Calculated properties

[GGA-PBEsol] tungsten molybdenum carbide (WMoC) [P21212], (001) slab, t_film = 6.0 Å: mean distance to the nearest neighbour = 2.065 Å, distance between the film's outermost nuclei = 4.636 Å, shortest distance between two atoms = 2.034 Å
[GGA-PBEsol] barium cadmium antimonide (BaCd2Sb2) [P-3m1], (10-11) slab, t_film = 3.7 Å: mean distance to the nearest neighbour = 2.930 Å, distance between the film's outermost nuclei = 1.115 Å, shortest distance between two atoms = 2.812 Å